DFT results

- bare monoclinic ZrO2(-111), surface Zr atom (bonded to 6 O, and to N of the adsorbate; 0.8 Å below the adsorbate-free surface's top heavy atom) beside the adsorbed product of the step SiMe3(NMe2) → SiMe3* + NMe2*, coverage 0.75 per nm²: r2SCAN on r2SCAN+rVV10 geometries (remark: the product may have lower forms) Bader charge of Zr (ground state) 2.66 e, Bader charge of Zr (with the core hole, counting its charge) 2.67 e